We ran rev-vdW-DF2 on the band of the antisymmetric C-H stretch of CH3 bonded to N (2 modes per cell) at the reacting site before the step NMe2* + H* → HNMe2 (earlier: HNMe2 dissociates at a bond to H) on adsorbate-free Ir(111) (simulation cell of 1.0 nm²) (remark: such values missed their lab check in r2SCAN+rVV10) and found that its ω$_{harm}$ (intensity-weighted mean) is 2979 1/cm. We ran rev-vdW-DF2 on the band of the twist of NH2 bonded to Hf and Si (mixed with the N-N stretch of NH2 bonded to Hf and N; wag of NH2 bonded to Hf and N; the higher in wavenumber of 2 such; 2 modes per cell) at the reacting site after the step N-HfCl3* + N2H4 → N-HfCl2(NHNH2)* + HCl (earlier: HfCl4 binds at N-H and loses Cl as HCl) on β-Si3N4(0001) with 6.0 NH2 and 6.0 NH per nm² (1.5 nm² cell) (remark: such values missed their lab check in r2SCAN+rVV10; the product may have lower forms) and found that its ω$_{harm}$ (intensity-weighted mean) is 1009 1/cm. We ran r2SCAN+rVV10 on the band of the bend of OH bonded to two Al (mixed with the bend of CH bonded to two C; the 4th highest in wavenumber of 4 such; one mode per cell) at the reacting site after the step O-H* + Hf(MeCp)2Me(OMe) → O-Hf(MeCp)2(OMe)* + CH4 on hydroxylated α-Al$_{2}$O$_{3}$(0001) surface with 15.3 bridging OH groups per nm² (simulation cell of 1.4 nm²) (remark: such values missed their lab check in r2SCAN+rVV10; the product may have lower forms; less sure, as it couples to atoms that were held) and found that its ν̃_harm is 618 1/cm. We ran r2SCAN+rVV10 on a loss peak (mostly the O-H stretch of weakly hydrogen-bonded OH bonded to Si; the higher in wavenumber of 2 such) in the infrared difference spectrum (after less before, reacting groups only, field normal to the surface, 20 cm-1 line width) of the step O-H* + Ru(EtCp)(dmpd) → O-Ru(EtCp)* + Hdmpd (dmpd = 2,4-dimethylpentadienyl) on (101) surface of α-cristobalite SiO$_{2}$ with 4.9 Q³ silanols/nm² (simulation cell of 1.6 nm²) (remark: such values missed their lab check in r2SCAN+rVV10; the product may have lower forms) and found that its ν̃_harm is 3772 1/cm.